{"formula": "full-Heusler Co2MnSi", "xc": "r2SCAN", "density ρ [g/cc]": 7.66, "decomposition energy (negative if stable) [meV atom⁻¹]": -72, "cohesive energy (E_coh) [eV atom⁻¹]": 4.83, "DOS(E_F) [per eV per atom]": 0.28}
{"formula": "TeSO4", "sg": "Cc", "case": "Ga on Te's site", "xc": "the study of a defect (r2SCAN, against HSE06's band edges)", "ΔH_f of the defect at E_F = E_VBM + E_g/2 in its most favorable growth limit [eV]": 1.44}
{"formula": "monoclinic As1 Hg1 Sb1 Sn1", "sg": "Cc", "xc": "r2SCAN+rVV10", "modulus of elasticity in shear [GPa]": 22, "elastic modulus (E) [GPa]": 58}
{"formula": "CrRh7", "sg": "Fm-3m", "xc": "r2SCAN", "density ρ [g/cc]": 11.73, "decomposition energy (negative if stable) [meV atom⁻¹]": -14, "cohesive energy (E_coh) [eV atom⁻¹]": 5.29, "DOS(E_F) [per eV per atom]": 1.01}
{"formula": "monoclinic Al2 As4 Sr3", "sg": "C2/c", "xc": "r2SCAN+rVV10", "elongation of the equilibrium crystal habit": 1.05, "equilibrium morphology flatness": 1.13, "Wulff area fraction of the main facet family [%]": 21, "weighted surface energy of the Wulff shape [J m⁻²]": 0.77, "nanoparticle formation energy (size 5 nm) [eV atom⁻¹]": -1.002, "particle sphericity from the Wulff construction": 0.92}
{"formula": "La3Mn4Sn4", "sg": "Immm", "xc": "r2SCAN", "calculated VBM–CBM gap [eV]": 0.00}
{"formula": "InGa3N4", "sg": "Cm", "xc": "a search for surface states (r2SCAN)", "remark": "may differ on a face or cut of like energy", "calculated band gap of the surface at the semilocal level [eV]": 0.71}
{"formula": "CuAu-ordered In0.5Ga0.5Sb", "sg": "P-4m2", "xc": "the study of doping limits (r2SCAN+rVV10, against HSE06's band edges)", "E_CBM − E_pin for n-type doping [eV]": -0.55, "p-type doping limit above the VBM [eV]": -0.73}
{"formula": "orthorhombic zinc silicon nitride", "sg": "Pna21", "case": "spin-paired calculation", "xc": "r2SCAN", "density ρ [g/cc]": 4.91, "cohesive energy (E_coh) [eV atom⁻¹]": 4.90}
{"formula": "tetragonal Mg1 O6 Ru2", "sg": "P42/mnm", "xc": "r2SCAN+U", "ΔE_f [eV atom⁻¹]": -1.42}
{"formula": "hexagonal B1 Ge3 Ta5 (10-10)", "sg": "P63/mcm", "xc": "r2SCAN", "specific surface energy [J m⁻²]": 1.98}
{"formula": "Sr4MgFe3O12", "sg": "Im-3m", "xc": "r2SCAN", "max. atomic moment [μ_B]": 2.64, "net magnetization [T]": 0.53, "spin polarization ratio at the Fermi energy (absolute value) [%]": 31, "energy advantage of parallel spin alignment over the best alternative arrangement [meV per magnetic atom]": 40}